Calculated properties

Crystal; Symmetry; Case; Method; Remark; Structural energy difference relative to the P63/m form [meV per atom]
γ-trigermanium tetranitride; Fd-3m; -; SevenNet-l3i5+D3(BJ) (machine-learned potential); -; 60.67
β-Si3N4; P63/m; started as P63; PBEsol; doubtful: it includes the strain energy of another functional's geometry; -0.02
Sn3As4; Fd-3m; -; PET-MAD-S 1.6 (machine-learned potential); -; -38.89